Calculated properties

α-cristobalite SiO2(101) terminated by 4.9 non-geminal single silanol groups per nm², reaction O-WCl4* + GeH4 → O-WHCl3* + GeH3Cl (ligand swap with a co-reactant; following O-H* + WCl5 → O-WCl4* + HCl; the grafted W is bonded to one O and one OH of the surface), in-plane supercell area 1.63 nm² by RPBE//r2SCAN+rVV10 (remark: not checked against measurements) -> adsorption energy before reaction (negative if bound) -0.01 eV, reaction energy (from the separated reactants to the separated products) -0.17 eV, reaction energy (from the separated reactants to the adsorbed products, before desorption) 0.26 eV, desorption energy of the gaseous product -0.43 eV
Si(111) with every top Si atom bearing a single H, etch step (*Si)SiH2F + HF(g) → *SiH + SiH2F2(g) (HF breaking the last Si-Si back bond), 1.15 nm² slab cell by ωB97M-V//r2SCAN+rVV10 with a CCSD(T) cluster correction (remark: not checked against measurements) -> adsorption energy before reaction (negative if bound) -0.29 eV, reaction energy (from the separated reactants to the separated products) -1.32 eV, reaction energy (from the separated reactants to the adsorbed products, before desorption) -1.43 eV, desorption energy of the gaseous product 0.11 eV